Simulation summary

An In atom (bonded to 6 O; 3.64 Å from the defect) at an O vacancy holding two H (charge +2; as one H on metal and a hydroxyl; the missing O was bonded to 2 In and 1 Ga; nearest metals Ga at 1.7 Å, In at 2.3 Å, In at 2.9 Å, In at 3.3 Å and Zn at 3.4 Å) in amorphous multicomponent oxide with In, Ga and Zn cations in a mole ratio of 3:1:1 was studied in LAK on r2SCAN geometries (remark: such values missed their lab check, which had only other elements; a learned potential made the glass; includes a lasting rearrangement of the glass), where its QCC C_Q for In-115 equals 81 MHz.
Within HSE06 on r2SCAN geometries, an In atom (bonded to 5 O at 2.08 to 2.19 Å) in amorphous In-Zn-O with In:Zn = 2:1 (sample 3, generated by quenching, no defect introduced) (remark: such values missed their lab check, which had only other elements; a learned potential made the glass) is found to have a QCC C_Q for In-115 of 134 MHz.
An In atom (bonded to 5 O; 3.90 Å from the defect) at an O vacancy (charge +2; the missing O was bonded to 4 In; nearest metals In at 2.3 Å, In at 2.4 Å, In at 2.5 Å, In at 2.8 Å and In at 3.0 Å) in amorphous In-Ga-O with In:Ga = 2:1 was studied in DFT-r2SCAN (remark: such values missed their lab check, which had only other elements; a learned potential made the glass), where its QCC C_Q for In-115 equals -110 MHz and its quadrupolar asymmetry equals 0.57.
Within LAK on r2SCAN geometries, an In atom (bonded to 5 O; to 6 O without the defect; 2.58 Å from the defect) at an O vacancy with one H 2.1 Å away (charge -1; as H on metal; the missing O was bonded to 2 In and 2 Zn; the metals nearest to the vacant site are Zn at 1.7 Å, In at 2.0 Å, Zn at 2.3 Å, In at 2.6 Å and Zn at 2.6 Å) in amorphous In-Zn-O with In:Zn = 1:3 (remark: such values missed their lab check, which had only other elements; a learned potential made the glass; it may ionize in a larger cell; metals trap two of the electrons, and in HSE06 such forms are almost never as stable as charge +1) is found to have a QCC C_Q for In-115 of 308 MHz.
Within DFT-r2SCAN, an In atom (bonded to 5 O at 2.01 to 2.17 Å) in amorphous In-Ga-O with In:Ga = 1:1 (sample 7, generated by quenching, no defect introduced) (remark: such values missed their lab check, which had only other elements; a learned potential made the glass) is found to have a QCC C_Q for In-115 of -169 MHz and a quadrupolar asymmetry of 0.83.
Within DFT-r2SCAN, an In atom (bonded to 5 O; 2.70 Å from the defect) at interstitial H (charge +1; as a hydroxyl; nearest metals Ga at 2.5 Å, Zn at 2.6 Å, Ga at 2.7 Å, In at 2.7 Å and In at 2.8 Å) in amorphous multicomponent oxide with In, Ga and Zn cations in a mole ratio of 1:1:2 (remark: such values missed their lab check, which had only other elements; a learned potential made the glass; includes a lasting rearrangement of the glass) is found to have a QCC C_Q for In-115 of 299 MHz and a quadrupolar asymmetry of 0.57.
An In atom (bonded to 6 O; 3.69 Å from the defect) at an O vacancy holding one H (charge -1; as H on metal; the missing O was bonded to 2 In and 1 Ga; nearest metals Ga at 2.0 Å, In at 2.4 Å, In at 2.4 Å, Zn at 3.1 Å and Ga at 3.1 Å) in amorphous multicomponent oxide with In, Ga and Zn cations in a mole ratio of 2:1:3 was studied in LAK on r2SCAN geometries (remark: such values missed their lab check, which had only other elements; a learned potential made the glass; it may ionize in a larger cell; metals trap two of the electrons, and in HSE06 such forms are almost never as stable as charge +1; includes a lasting rearrangement of the glass), where its QCC C_Q for In-115 equals 164 MHz.
An In atom (bonded to 6 O at 2.14 to 2.29 Å) in amorphous multicomponent oxide with In, Ga and Zn cations in a mole ratio of 5:1:3 (sample 6, generated by quenching, no defect introduced) was studied in HSE06 on r2SCAN geometries (remark: such values missed their lab check, which had only other elements; a learned potential made the glass), where its QCC C_Q for In-115 equals -145 MHz.
An In atom (bonded to 6 O; 2.67 Å from the defect) at interstitial H (charge -1; as a hydroxyl; nearest metals Ga at 2.5 Å, In at 2.7 Å, In at 2.9 Å, In at 2.9 Å and In at 3.0 Å) in amorphous In-Ga-Zn oxide (In:Ga:Zn = 3:2:1) was studied in HSE06 on r2SCAN geometries (remark: such values missed their lab check, which had only other elements; a learned potential made the glass; it may ionize in a larger cell; metals trap two of the electrons, and in HSE06 such forms are almost never as stable as charge +1; includes a lasting rearrangement of the glass), where its QCC C_Q for In-115 equals 48 MHz.
An In atom (bonded to 5 O; 2.96 Å from the defect) at interstitial H (charge +1; as a hydroxyl; nearest metals In at 2.5 Å, In at 2.6 Å, In at 2.6 Å, In at 3.0 Å and In at 3.4 Å) in amorphous In2O3 (a-In2O3) was studied in DFT-r2SCAN (remark: such values missed their lab check, which had only other elements; a learned potential made the glass), where its QCC C_Q for In-115 equals -179 MHz and its quadrupolar asymmetry equals 0.13.
An In atom (bonded to 6 O; 3.60 Å from the defect) at an O vacancy (charge +2; the missing O was bonded to 1 In and 2 Ga; nearest metals Ga at 2.1 Å, In at 2.3 Å, Ga at 3.1 Å, Ga at 3.5 Å and In at 3.6 Å) in amorphous In-Ga-O with In:Ga = 1:5 was studied in LAK on r2SCAN geometries (remark: such values missed their lab check, which had only other elements; a learned potential made the glass), where its QCC C_Q for In-115 equals 242 MHz.
Within HSE06 on r2SCAN geometries, an In atom (bonded to 6 O at 2.08 to 2.53 Å) in amorphous In-Zn oxide (In:Zn = 5:1) (defect-free, quenched sample 6) (remark: such values missed their lab check, which had only other elements; a learned potential made the glass) is found to have a QCC C_Q for In-115 of 349 MHz.
Within DFT-r2SCAN, an In atom (bonded to 6 O; to 5 O without the defect; 3.08 Å from the defect) at interstitial H (charge -1; as a hydroxyl; nearest metals Ga at 2.3 Å, Ga at 2.5 Å, In at 2.5 Å, Ga at 2.9 Å and In at 3.0 Å) in amorphous In-Ga-O with In:Ga = 1:2 (remark: such values missed their lab check, which had only other elements; a learned potential made the glass; metals trap two of the electrons, and in HSE06 such forms are almost never as stable as charge +1; includes a lasting rearrangement of the glass) is found to have a QCC C_Q for In-115 of -277 MHz and a quadrupolar asymmetry of 0.21.
An In atom (bonded to 6 O; to 5 O without the defect; 3.76 Å from the defect) at an O vacancy (charge 0; the missing O was bonded to 4 In; nearest metals In at 1.4 Å, In at 2.1 Å, In at 2.2 Å, In at 2.5 Å and In at 3.8 Å) in amorphous multicomponent oxide with In, Ga and Zn cations in a mole ratio of 10:1:1 was studied in HSE06 on r2SCAN geometries (remark: such values missed their lab check, which had only other elements; a learned potential made the glass; it may ionize in a larger cell), where its QCC C_Q for In-115 equals 382 MHz.
Within DFT-r2SCAN, an In atom (bonded to 5 O; 3.75 Å from the defect) at an O vacancy (charge 0; the missing O was bonded to 4 In; nearest metals In at 2.0 Å, In at 2.1 Å, In at 2.5 Å, In at 2.7 Å and Ga at 3.4 Å) in amorphous multicomponent oxide with In, Ga and Zn cations in a mole ratio of 4:1:1 (remark: such values missed their lab check, which had only other elements; a learned potential made the glass) is found to have a QCC C_Q for In-115 of -231 MHz and a quadrupolar asymmetry of 0.85.
Within LAK on r2SCAN geometries, an In atom (bonded to 6 O; 3.72 Å from the defect) at an O vacancy (charge 0; the missing O was bonded to 2 In and 2 Ga; nearest metals Ga at 1.7 Å, In at 1.9 Å, Ga at 2.6 Å, In at 2.7 Å and Ga at 3.6 Å) in amorphous multicomponent oxide with In, Ga and Zn cations in a mole ratio of 2:3:1 (remark: such values missed their lab check, which had only other elements; a learned potential made the glass) is found to have a QCC C_Q for In-115 of -297 MHz.
Within HSE06 on r2SCAN geometries, an In atom (bonded to 6 O; to 5 O without the defect; 3.79 Å from the defect) at an O vacancy holding two H (charge +2; as one H on metal and a hydroxyl; the missing O was bonded to 4 In; nearest metals In at 2.2 Å, In at 2.2 Å, In at 2.2 Å, In at 2.7 Å and In at 3.8 Å) in amorphous In-Ga-O with In:Ga = 3:1 (remark: such values missed their lab check, which had only other elements; a learned potential made the glass) is found to have a QCC C_Q for In-115 of -257 MHz.
An In atom (bonded to 6 O; 3.90 Å from the defect) at an O vacancy holding one H (charge +1; as H on metal; the missing O was bonded to 1 In and 2 Zn; nearest metals Zn at 1.9 Å, Zn at 2.0 Å, In at 2.3 Å, Zn at 2.8 Å and Zn at 3.1 Å) in amorphous multicomponent oxide with In, Ga and Zn cations in a mole ratio of 5:1:6 was studied in DFT-r2SCAN (remark: such values missed their lab check, which had only other elements; a learned potential made the glass; includes a lasting rearrangement of the glass), where its QCC C_Q for In-115 equals 103 MHz and its quadrupolar asymmetry equals 0.19.
An In atom (bonded to 4 O and 1 H; to 5 O without the defect; 1.92 Å from the defect) at an O vacancy with one H 3.2 Å away (charge -1; as H on metal; the missing O was bonded to 3 In and 1 Ga; the metals nearest to the vacant site are Zn at 1.4 Å, In at 1.8 Å, In at 2.3 Å, Ga at 3.0 Å and Ga at 3.5 Å) in amorphous InGaZnO4 with a low mass density of 5.53 g cm⁻³ was studied in HSE06 on r2SCAN geometries (remark: such values missed their lab check, which had only other elements; a learned potential made the glass; metals trap two of the electrons, and in HSE06 such forms are almost never as stable as charge +1; includes a lasting rearrangement of the glass; the sign means little, as η is near 1), where its QCC C_Q for In-115 equals 248 MHz.
An In atom (with a share of the trapped electrons; neighbours O at 2.09, 2.14, 2.31 and 2.47 Å; nearest metal Ga at 2.91 Å; 2.96 Å from the defect) at interstitial H (charge -1; as a hydroxyl; nearest metals Ga at 2.4 Å, In at 2.4 Å, Ga at 2.5 Å, Zn at 2.6 Å and Ga at 2.7 Å) in amorphous multicomponent oxide with In, Ga and Zn cations in a mole ratio of 1:4:1 was studied in HSE06 on r2SCAN geometries (remark: such values missed their lab check, which had only other elements; a learned potential made the glass; metals trap two of the electrons, and in HSE06 such forms are almost never as stable as charge +1), where its QCC C_Q for In-115 equals 245 MHz and its quadrupolar asymmetry equals 0.41.
An In atom (bonded to 4 O; to 5 O without the defect; 2.35 Å from the defect) at an O vacancy (charge +2; the missing O was bonded to 3 In and 1 Zn; nearest metals In at 2.0 Å, Zn at 2.2 Å, In at 2.4 Å, In at 2.5 Å and In at 3.5 Å) in amorphous In-Zn-O with In:Zn = 1:1 was studied in DFT-r2SCAN (remark: such values missed their lab check, which had only other elements; a learned potential made the glass), where its QCC C_Q for In-115 equals -151 MHz and its quadrupolar asymmetry equals 0.74.
Within DFT-r2SCAN, an In atom (bonded to 5 O; to 6 O without the defect; 2.69 Å from the defect) at an O vacancy (charge +2; the missing O was bonded to 1 In, 2 Ga and 1 Zn; nearest metals Ga at 2.1 Å, Ga at 2.3 Å, In at 2.7 Å, Ga at 3.0 Å and Zn at 3.0 Å) in amorphous multicomponent oxide with In, Ga and Zn cations in a mole ratio of 2:1:1 (remark: such values missed their lab check, which had only other elements; a learned potential made the glass; includes a lasting rearrangement of the glass) is found to have a QCC C_Q for In-115 of 266 MHz and a quadrupolar asymmetry of 0.51.